reaction Ru(dmbd)(CO)* → Ru(dmbd)* + CO* on Al-terminated RuAl(100), dmbd: 2,3-dimethylbutadiene / rev-vdW-DF2 (remark: this method puts whole depositions too far uphill) / ΔE of reaction with adsorbates at infinite separation: 1.59 eV